Simulation summary

| compound | space group | system | functional | result |
|---|---|---|---|---|
| GeSiC | Imm2 | -3% uniaxial strain along [100] | GGA-PBEsol | lowest Γ-point phonon frequency excluding acoustic modes (imaginary reported as negative) 121.4 cm⁻¹ |
| TaIrSi2 | Pmc21, orthorhombic | - | GGA-PBEsol | Debye characteristic temperature from elastic data 312.7 K |